Relaxed structures from a DFT study of the reaction CN* → C* + N* on Ru/Si-terminated CsCl-type RuSi(110) precovered with 14.4 Si per nm²

They can include metastable forms and reference structures, such as a clean host or a free molecule. Learned potentials proposed many of the starting structures, and made any amorphous part.

A slab (Ru32Si46), relaxed in rev-vdW-DF2 with the first 32 atoms held:
78
Lattice="10.1525 0 0 -3.3842 9.5719 0 0 0 22.5" pbc="T T F"
Ru 0.846 1.196 6
Si 3.384 1.196 6
Ru 5.922 1.196 6
Si 8.46 1.196 6
Si 0 3.59 6
Ru 2.538 3.59 6
Si 5.076 3.59 6
Ru 7.614 3.59 6
Ru -0.846 5.982 6
Si 1.692 5.982 6
Ru 4.23 5.982 6
Si 6.768 5.982 6
Si -1.692 8.375 6
Ru 0.846 8.375 6
Si 3.384 8.375 6
Ru 5.922 8.375 6
Si 0 0 8.072
Ru 2.538 0 8.072
Si 5.076 0 8.072
Ru 7.614 0 8.072
Ru -0.846 2.393 8.072
Si 1.692 2.393 8.072
Ru 4.23 2.393 8.072
Si 6.768 2.393 8.072
Si -1.692 4.786 8.072
Ru 0.846 4.786 8.072
Si 3.384 4.786 8.072
Ru 5.922 4.786 8.072
Ru -2.538 7.179 8.072
Si 0 7.179 8.072
Ru 2.538 7.179 8.072
Si 5.076 7.179 8.072
Si 3.366 1.182 10.132
Ru 2.536 3.592 10.142
Si 5.057 3.555 10.133
Ru 7.617 3.6 10.124
Si 6.75 5.968 10.132
Si -1.711 8.341 10.134
Ru 0.848 8.386 10.124
Ru 5.92 8.378 10.143
Ru 0.852 1.198 10.151
Ru 5.928 1.209 10.153
Si 8.495 1.234 10.166
Si 0.037 3.626 10.168
Ru -0.84 5.995 10.153
Si 1.727 6.02 10.166
Ru 4.235 5.985 10.152
Si 3.421 8.413 10.169
Si 5.027 0.025 12.126
Si 8.412 4.81 12.125
Ru 7.751 0.142 12.232
Ru 4.139 2.294 12.228
Si 1.69 2.361 12.235
Si 6.817 2.39 12.173
Ru -0.772 2.591 12.215
Ru 5.842 4.679 12.205
Si 3.419 4.775 12.167
Ru 0.983 4.928 12.232
Si 5.073 7.146 12.236
Ru 7.522 7.078 12.23
Si 0.048 7.176 12.173
Ru 2.611 7.377 12.216
Ru -0.927 9.466 12.207
Si -3.349 9.561 12.167
Si 5.558 3.138 14.288
Si -1.211 7.921 14.29
Si 3.583 0.293 14.399
Si 9.25 0.322 14.431
Si -0.977 4.062 14.376
Si 2.48 5.109 14.431
Si 6.97 5.082 14.393
Si 2.409 8.851 14.377
Si 7.091 1.228 14.463
Si 0.506 2.213 14.463
Si 3.132 2.662 14.525
Si 0.321 6.012 14.463
Si 3.889 6.999 14.464
Si 6.515 7.449 14.526
